r2SCAN predicts that MnAgAuGa (P-4m2) has an electronic density of states at the Fermi level N(E<sub>F</sub>) of 0.25 per eV per atom. r2SCAN gives Lu2ReC2 (Pnma) an electronic density of states at the Fermi level N(E<sub>F</sub>) of 0.32 per eV per atom. r2SCAN gives Ba<sub>2</sub>AuGa<sub>2</sub> (C2/c) an electronic density of states at the Fermi level N(E<sub>F</sub>) of 0.44 per eV per atom. r2SCAN gives LaMgPd<sub>6</sub> (P4/mmm) an electronic density of states at the Fermi level N(E<sub>F</sub>) of 0.70 per eV per atom. r2SCAN predicts that Ta<sub>2</sub>NbWCo<sub>2</sub> (Fmm2) has an electronic density of states at the Fermi level N(E<sub>F</sub>) of 0.79 per eV per atom. r2SCAN predicts that NiIrPt2 (R3m) has an electronic density of states at the Fermi level N(E<sub>F</sub>) of 0.99 per eV per atom. r2SCAN gives NiFe<sub>2</sub>Se<sub>4</sub> (C2/m) an electronic density of states at the Fermi level N(E<sub>F</sub>) of 0.34 per eV per atom. r2SCAN predicts that Zr<sub>3</sub>VFe<sub>4</sub> (P4/mmm) has an electronic density of states at the Fermi level N(E<sub>F</sub>) of 0.71 per eV per atom. r2SCAN gives Y2Pd3CuSn4 (P-4m2) an electronic density of states at the Fermi level N(E<sub>F</sub>) of 0.42 per eV per atom. r2SCAN gives Ba<sub>3</sub>PaZr<sub>2</sub>O<sub>9</sub> (P-3m1) an electronic density of states at the Fermi level N(E<sub>F</sub>) of 0.18 per eV per atom. r2SCAN predicts that Ti<sub>4</sub>Rh<sub>4</sub>Pt<sub>5</sub> (I4/m) has an electronic density of states at the Fermi level N(E<sub>F</sub>) of 0.52 per eV per atom. r2SCAN predicts that EuPtAl<sub>2</sub>Ge (I4mm) has an electronic density of states at the Fermi level N(E<sub>F</sub>) of 0.53 per eV per atom. r2SCAN predicts that La<sub>2</sub>Pt<sub>3</sub>Ge (Fmmm) has an electronic density of states at the Fermi level N(E<sub>F</sub>) of 0.36 per eV per atom. r2SCAN+rVV10 predicts that V3MoSe8 (Pm) has an electronic density of states at the Fermi level N(E<sub>F</sub>) of 0.12 per eV per atom. r2SCAN+U gives EuNiO3 (Pnma) an electronic density of states at the Fermi level N(E<sub>F</sub>) of 0.18 per eV per atom. r2SCAN predicts that PdCu<sub>4</sub>Zn (C2/m) has an electronic density of states at the Fermi level N(E<sub>F</sub>) of 0.25 per eV per atom.